Simulation summary

PET-OMat-S (machine-learned potential) predicts that neutral antisite Sn on the Cd sublattice (Sn_Cd) in PbCdSn2Se4 (space group P2/m) (32 atoms per supercell, pure elements as reference) has a formation energy of 0.0 eV.